{"formula": "rock-salt VC", "sg": "Fm-3m", "xc": "PET-OMat-S (machine-learned potential)", "remark": "without LO-TO splitting", "highest phonon wavenumber at q = 0 (without LO–TO splitting) [1/cm]": 562}
{"formula": "LaCl", "sg": "No. 12", "xc": "r2SCAN+D3(BJ)", "density of states N(E) averaged over approximately EF ± 0.4 eV [states/eV per atom]": 0.789}